DFT results

compound, symmetry, case, method, result
MgCd3Sn2O6, Pm, "neutral Sn vacancy (site 1 of 2), 24-atom cell, from the pure elements", r²SCAN+D3(BJ), defect formation enthalpy ΔH_f 3.7 eV
La2Sc3, "R-3m, #166", "(11-20) slab, 5.1 Å thick film", r²SCAN, workfunction 2.9 eV